Computed values

With r²SCAN+rVV10, we obtain for LiZn3Sc2S6 (P3m1) a cell volume per atom of 18.7 Å^3/atom.

Calculations on KNaHgGe (P21/m) with r²SCAN+rVV10 yield a cell volume per atom of 28.9 Å^3/atom.